r²SCAN predicts that SrRhZnGe2 (I-4m2) has an electric field gradient (EFG) V_zz at strontium nuclei of -0.78 ×10²¹ V/m², an asymmetry parameter of the electric field gradient at Sr of 0.00, a magnitude of e²qQ/h at the Sr site of 5.76 MHz, a highest NQR transition frequency for Sr of 0.960 MHz, an electric field gradient (EFG) V_zz at zinc nuclei of 0.71 ×10²¹ V/m² and an asymmetry parameter of the electric field gradient at Zn of 0.00.
r²SCAN predicts that Co3NiSi4 (R3) has a R at λ = 450 nm of 43 %, a R at λ = 550 nm of 47 %, a R at λ = 633 nm of 44 % and a R at λ = 650 nm of 44 %.
r²SCAN shifted to the HSE06 gap gives K3PaO4 (P2/c) a lowest photon energy with direct absorption coefficient α_dir ≥ 1 μm⁻¹ of 5.59 eV, a calculated E_onset − E_g of 0.36 eV, a lowest photon energy with direct absorption coefficient α_dir ≥ 10 μm⁻¹ of 5.88 eV, a coefficient of direct absorption for 589 nm light of 0.00 per μm and an ideal solar cell efficiency for a 0.5 μm thick absorber with direct absorption only of 0.0 %.
r²SCAN predicts that CaPdGaSn (R3m) has a Fermi-level DOS including spin-orbit effects of 0.36 per eV per atom.